Computed values

Compound, Space group, Case, Functional, Electronic density of states near the Fermi level (within about 0.4 eV) [states/eV per atom]
trigonal HfWCN, P3m1, -, GGA-PBEsol, 0.366
TiTaAl6, P4/mmm, "neutral Al vacancy (next to 8 Al and 4 Ta), 32-atom cell", DFT-LDA, 0.442